compound  space group  theory  daylight transmittance at a film thickness of 200 nm [%]  LSPR quality factor −ε′/ε″ (λ = 555 nm)  reflectance R at λ = 555 nm [%]  difference in %R between polarizations (λ = 555 nm) [points]
LaTe2 (lanthanum ditelluride)  Pma2  r²SCAN+rVV10  1  0.00  31  6